Computed values

We ran r2SCAN+rVV10 on a surface Ga atom (bonded to 3 O, and to F of the adsorbate; 0.3 Å below the adsorbate-free surface's top heavy atom; one of 2 alike) beside reacted SiF4 (split into F3Si (on Ga and O) and F (on Ga)) on bare β-Ga2O3(010) (coverage 0.73 per nm²) (remark: the surface is metastable, as it has a lower form; other products may be lower) and found that its distance from Ga to its nearest bonded O neighbour is 1.74 Å, its maximum bond distance r<sub>max</sub>(Ga–O) is 1.86 Å and its substrate–adsorbate bond distance d(Ga–F) is 2.13 Å.
When an N atom (in C6H16NSi; bonded to 2 C and Si, and to Al of the surface) of the adsorbed product of the step SiH3* → SiH2* + H* (earlier: SiH3(NiPr2) dissociates at its bond to NiPr2) on bare (0001) surface of α-Al<sub>2</sub>O<sub>3</sub> (adsorbate coverage of 0.73 per nm²) is calculated with PBEsol ΔSCF on r2SCAN+rVV10 geometries (remark: its lab check passed, but had no case like this; the product may have lower forms), the N 1s core-level binding energy (CLBE, from the surface's pre-adsorption vacuum level, aligned to one measured peak) is 403.20 eV.
We ran PBEsol on HSE06 geometries on gold replacing zirconium in monoclinic zirconium(IV) oxide (No. 14) (charge +2, spin 1/2, about C1 symmetry, nucleus: Zr with 7 O at 2.03 to 2.28 Å, 2.17 Å from the atom with the most spin) (remark: the isotropic part lacks core polarization) and found that its ⁹¹Zr anisotropic hyperfine coupling constant b (A∥ = a + 2b) is 0.03 MHz.
When aqueous-phase [Co(NO<sub>3</sub>)<sub>3</sub>(H<sub>2</sub>O)<sub>3</sub>]− (octahedral, quartet, ligand bound by 3 O; ligand, in any protonation state: nitrate) is calculated with B3LYP-D4/C-PCM with 12 explicit outer waters, the average Co–O bond distance to the ligand is 2.166 Å, the average Co–O<sub>w</sub> bond distance is 2.085 Å, the number of hydrogen bonds donated to outer-sphere water molecules is 3 and the total number of HBs accepted from the outer solvating waters is 9.
We ran rev-vdW-DF2 on gaseous Ga(C5H15N2Si)3 (C5H15N2Si has SMILES CN(C)[N-][Si](C)(C)C) (from the crystal with space group P-1, 4 formula units per primitive cell, hypothetical packing copied from the In analogue) and found that its permanent dipole moment is 1.88 D and its average Ga–N bond length is 1.896 Å.
When Nb ad-cluster of 3 atoms on Ir(111) (lowest-energy structure found, unreacted with the surface) is calculated with RPBE (remark: the same calculation in r2SCAN+rVV10 missed its lab check), the E<sub>b</sub>/n relative to isolated adatoms (positive = attractive) is -0.33 eV, the E_(N−1) + E<sub>1</sub> − E<sub>N</sub> (adsorbed clusters and isolated adatom) is -0.49 eV, the ΔE per atom relative to bulk metal is 0.14 eV and the E<sub>bind</sub> per atom, free-atom reference (positive = stable) is 6.25 eV.
When an interstitial tantalum atom in beta-trisilicon tetranitride (overall spin moment 0 μB when the defect charge is -1, 1 μB when it is -2, metastable arrangement when it is -1) is calculated with DFT (r2SCAN) (remark: one charge is never the lowest (negative U); a lower electronic state was found; the same atoms are lower as another defect; such energies were too low in their lab check), the vertical transition energy for radiative electron capture, initial charge state -1 is 1.17 eV, the E<sub>abs</sub> for electron photoemission to the conduction band from q = -2 (vertical) is 2.27 eV, the vertical luminescence energy for valence-band hole capture, initial defect charge -2 is 2.71 eV and the vertical photoionization energy for hole emission from charge state -1 is 3.82 eV.
We ran B3LYP-D4/C-PCM with no outer waters on [Te(C<sub>4</sub>H<sub>4</sub>O<sub>6</sub>)(OH)<sub>2</sub>] dissolved in water (seesaw, singlet, ligand bound by 1 alcohol O and 1 carboxyl O, protonated at alcohol O and carboxyl O; ligand, in any protonation state: L-tartrate) and found that its maximum harmonic frequency ω<sub>max</sub> is 3723 1/cm.
When the wet-etch step cleaving the Ge-H bond of Ge(SiH<sub>3</sub>)<sub>3</sub>-H (SiGe cluster model) with F⁻ and NH<sub>4</sub>⁺ in water (3 additional explicit water molecules, 1 M preassociated etchant, direct pathway without adduct formation) is calculated with PBE0-D3(BJ)/SMD//B3LYP-D4 (remark: this method missed its lab check), the complexation free energy at 25 °C (reactant complex minus separated reactants) is 25.3 kJ/mol, the activation free energy ΔG‡ for Ge–H scission with Ge–F bond formation and H transfer at 25 °C (referenced to infinitely separated reactants) is 148.7 kJ/mol and the free energy of the product complex with respect to the isolated reactants at 25 °C is 77.7 kJ/mol.
We ran PW6B95-D3(BJ)//ωB97X-D3(BJ) on the RuF5···HI precursor complex on the gas-phase protolysis pathway to RuF4I + HF (spin-3/2 state) (remark: not checked against measurements) and found that its enthalpy relative to the separated reactants at 298 K is -82.1 kJ/mol.
When H adatom on Ru(10-15) precovered with 8.9 CO per nm² (1.35 nm² surface supercell) is calculated with rev-vdW-DF2 (remark: this method missed its lab check on clean surfaces; the search may have missed a lower arrangement of the layer), the ΔE<sub>form</sub>, H<sub>2</sub>(g) reference is -0.38 eV and the change in adsorbate binding energy from the clean surface (positive = weakened, negative = strengthened) is 0.26 eV.
When a C atom (bonded to O and Co) of intact adsorbed CoCp(CO)2 on clean AlN(10-10) slab (adsorbate coverage of 1.08 per nm²) is calculated with r2SCAN on r2SCAN+rVV10 geometries, the Bader effective charge of carbon in the ground state is 0.74 e.
When intact adsorbed HI on hydroxylated monoclinic HfO<sub>2</sub>(-111) surface (2.3 terminal OH/nm², 2.3 bridging OH/nm²) (adsorbate coverage of 0.76 per nm²) is calculated with r2SCAN on r2SCAN+rVV10 geometries (remark: at best metastable, as a reacted form is lower), the vacuum-level shift upon adsorption (vs. the adsorbate-free surface) is -0.12 eV.
We ran DFT (r2SCAN) on an O atom (bonded to 4 In; 3.70 Å from the defect) at an O vacancy (charge 0; the missing O was bonded to 2 In and 1 Ga; nearest metals Ga at 1.5 Å, In at 1.8 Å, In at 2.3 Å, Ga at 3.4 Å and Ga at 3.4 Å) in amorphous In-Ga oxide (In:Ga = 1:2) (remark: not checked against measurements; a learned potential made the glass; with the core hole its sign may differ) and found that its initial-state O 1s core-level binding energy shift relative to the O average in the defect-free film is 0.11 eV and its initial-state O 1s core-level binding energy shift relative to the same atom in the defect-free structure is -0.25 eV.
We ran PW6B95-D3(BJ)//ωB97X-D3(BJ) on the gas-phase ligand exchange Cu(dmap)2 + AlCl3 → Cu(dmap)Cl + Al(dmap)Cl2 (dmap: 1-dimethylamino-2-propoxide) (remark: not checked against measurements) and found that its enthalpy of activation at 298 K (doublet pathway, from separated reactants) is -126.8 kJ/mol.
We ran DFT (r2SCAN) on a periodically ordered alloy containing 1 Pb_Cu per 16 Cu lattice sites in copper (Cu) (No. 225) (Cu<sub>15</sub>Pb (charge state 0, space group Im-3m)) (remark: good to about 1 Å³) and found that its solute-induced change in volume ΔV per atom of lead, referenced to the pure matrix is 14.4 Å3.
When H at an interstitial site in amorphous In-Ta oxide (In:Ta = 5:1 at. ratio) (Fermi level at the conduction band minimum (CBM), statistics over 12 possible electron trap sites) is calculated with DD-PBE0 (remark: a learned potential made the glass; not checked against measurements; single trapped electrons weren't searched, and may be lower in hybrids), the proportion of sites with equilibrium charge state +1 is 92 % and the proportion of sites with equilibrium charge state -1 is 8 %.
We ran r2SCAN+rVV10 on tetragonal (P42/nmc) ZrO2 with Y on 6.25% of the cation sites and W on 3.12% of the cation sites (stress-free, one quasi-random Zr29Y2WO64 cell) (remark: not checked against measurements) and found that its shortest edge length of the pseudo-cubic unit cell is 5.095 Å, its intermediate axis length of the pseudocubic unit cell is 5.114 Å and its longest cell edge in the pseudocubic setting is 5.191 Å.
When a bilayer of GaSe-type GaInS2 (S-Ga-In-S from the bottom) in AbbA CbbC stacking (sites labeled bottom to top, uppercase for anions and lowercase for cations) is calculated with HSE06 on r2SCAN+rVV10 geometries (remark: not checked against measurements), the calculated bandgap is 2.31 eV.
We ran ωB97M-V//r2SCAN+rVV10 on the reaction Zr* + 4 F* + 3 iPrOH(g) → Zr vacancy + ZrF(OiPr)3(g) + 3 HF(g) at a top Zr atom (originally bonded to 6 F; already out on the surface, 6.4 Å from its lattice site) on fluorinated (-111) facet of m-ZrO<sub>2</sub> carrying 18.0 F per square nanometre (surface: rebuilt, cell area: 1.33 nm²) (remark: r2SCAN+rVV10 missed its lab check on which materials etch; the surface has many rebuilt forms, and lower ones may exist; the surface is metastable, as it has a lower form) and found that its overall energy of reaction per atom etched is 3.70 eV.
When a Si atom (bonded to 3 H and Si, and to N of the surface) of intact adsorbed Si2H6 on clean, distorted cubic TaN(100) surface (adsorbate coverage of 0.65 per nm²) is calculated with RPBE ΔSCF on r2SCAN+rVV10 geometries (remark: its lab check passed, but had no case like this; the thin slab distorts; the surface is metastable, as it has a lower form; the slab is probably too thin, so it may be 0.4 eV off; at best metastable, as a reacted form is lower), the Si 2p3/2 BE (vs. E<sub>F</sub>, one-point calibration to experiment) is 101.21 eV.
We ran DFT (r2SCAN) on the V_Ir–He complex in iridium(IV) oxide (IrO<sub>2</sub>) (No. 136) (He coordinated by 6 O) (remark: not checked against measurements) and found that its interstitial He–vacancy binding energy without zero-point correction (positive = attractive) is 1.04 eV and its ZPE-corrected binding energy of interstitial helium to the vacancy (positive for attraction) is 1.05 eV.
We ran HSE06 on r2SCAN geometries on an O atom (bonded to 3 In and 1 Ga; 2.66 Å from the defect) at an O vacancy holding two H (charge 0; as two H on metals; the missing O was bonded to 2 In and 2 Ga; nearest metals Ga at 1.8 Å, In at 2.3 Å, Ga at 2.5 Å, In at 2.6 Å and Ga at 3.5 Å) in a-In-Ga-O (cation ratio In:Ga = 3:1) (remark: such values missed their lab check; a learned potential made the glass) and found that its ¹⁷O quadrupolar coupling constant C_Q is -4.27 MHz.
When one impact of a neutral 25 eV Kr atom on Cl:Si<sub>0.5</sub>Ge<sub>0.5</sub>(100)-2×1 with one terminal Cl on each of the two atoms of every dimer (at normal incidence onto a 0 K slab, aimed 0.1 Å from the highest Si, flight line 0.64 Å from Cl (1.9 Å above the top) and 0.10 Å from Si (at the top), depth below the top host atom, heights above it negative) is calculated with r2SCAN molecular dynamics (remark: one trajectory, not a mean), the distance from the projectile to the nearest atom at 57.8 fs is 2.94 Å, the distance from the projectile to the nearest atom at 76.2 fs is 2.71 Å, the distance from the projectile to the nearest atom at 132.5 fs is 2.57 Å, the distance from the projectile to the nearest atom at 216.5 fs is 3.17 Å, the distance from the projectile to the nearest atom at 258.5 fs is 3.23 Å and the distance from the projectile to the nearest atom at 336.5 fs is 4.13 Å.
We ran DFT (PBEsol) on the band of the skeletal bend at Ti bonded to three N and three O (mixed with the motion of the slab's own bonds; 5 modes per cell) on TiN(111), with a full layer of O in the places of the next N (0.9 nm² supercell) (remark: such values missed their lab check in r2SCAN+rVV10; an idealized termination; less sure, as it couples to atoms that were held) and found that its intensity-weighted average harmonic wavenumber is 319 1/cm.
When the first intermediate in the aqueous cleavage of the Si-Si bond of Si(OH)3-SiH2PH2 (a cluster model of phosphorus-doped silicon) by OH⁻ (3 further explicit waters, etchant at 1 mol/L, associative path; at this point: adduct) is calculated with B3LYP-D4/C-PCM, the internuclear distance of the scissile Si–Si bond to the leaving group is 2.366 Å.
When a single Co adatom on monolayer WS2 under 1.5% of biaxial tension is calculated with r2SCAN+rVV10, the d<sub>min</sub>(adatom–S) at the lowest-energy adsorption site is 2.10 Å, the height above the topmost atom of the clean surface at the most stable adsorption site is 0.96 Å, the Bader charge at the most stable site is 0.50 e and the abs(m<sub>s</sub>) of the adatom from Hirshfeld partitioning, lowest-energy adsorption site is 1.15 μB.
When the F_O defect in a-In-Ga-O (In/Ga = 1/5) (O site, originally CN = 3 with r(O–Ga) = 1.83, 1.85 Å and r(O–In) = 2.13 Å) is calculated with HISS (remark: a learned potential made the glass; not checked against measurements; one site in one model), the Fermi level, counted upwards from the conduction band minimum, at which the ion takes two electrons and parts into a neutral O vacancy and a distant ion (charge +1) is 0.00 eV.
When sulfur replacing carbon neighboring vanadium replacing silicon in 4H-carborundum (4H polytype, charge +2, spin 1/2, on the quasi-cubic site of C and the quasi-cubic site of Si, about Cs symmetry, nucleus: C with 3 Si at 1.86 to 1.87 Å and 1 V at 1.95 Å, 1.95 Å from the atom with the most spin, mean of 2 alike) is calculated with PBEsol on HSE06 geometries, the carbon-13 contact hyperfine coupling is -10.1 MHz, the dipolar ¹³C hyperfine coupling constant T (A∥ = a<sub>iso</sub> + 2T) is 3.37 MHz and the N↑ − N↓ in the atom's Voronoi cell is 0.023 electrons.
When a Zn atom (bonded to 5 O; 3.50 Å from the defect) at an O vacancy with one H 2.4 Å away (charge -1; as H on metal; the missing O was bonded to 4 Zn; the metals nearest to the vacant site are Zn at 1.6 Å, Zn at 1.6 Å, Zn at 1.8 Å, Zn at 2.3 Å and Zn at 3.2 Å) in a-Ga-Zn-O (cation ratio Ga:Zn = 1:5) is calculated with DFT (r2SCAN) (remark: not checked against measurements; a learned potential made the glass; the structure isn't a minimum in HSE06; it may ionize in a larger cell; metals trap two of the electrons, and in HSE06 such forms are almost never as stable as charge +1; without the cell's charged background, about 0.2 eV higher per unit of positive charge; with the core hole its sign may differ), the initial-state Zn 1s core-level binding energy shift relative to the Zn average in the defect-free film is -0.12 eV and the initial-state Zn 1s core-level binding energy shift relative to the same atom in the defect-free structure is -0.29 eV.
When ScN (Fm-3m) (in shear on (110) along [1-10], other stresses relaxed) is calculated with DFT (r2SCAN) (remark: past the first instability in r2SCAN), the strain normal to the shear plane at 28% shear strain is 7.4 %, the strain normal to the shear plane at 31.5% shear strain is 9.0 % and the strain normal to the shear plane at 35% shear strain is 10.6 %.
When an In atom (bonded to 4 O; 3.08 Å from the defect) at an O vacancy (charge 0; the missing O was bonded to 2 In and 1 Ga; nearest metals In at 1.6 Å, Ga at 1.7 Å, In at 2.2 Å, In at 3.1 Å and Zn at 3.5 Å) in amorphous oxide with a metal composition of In:Ga:Zn = 3:1:1 is calculated with DFT (r2SCAN) (remark: not checked against measurements; a learned potential made the glass; with the core hole its sign may differ), the initial-state In 1s core-level binding energy shift relative to the In average in the defect-free film is 0.10 eV and the initial-state In 1s core-level binding energy shift relative to the same atom in the defect-free structure is 0.16 eV.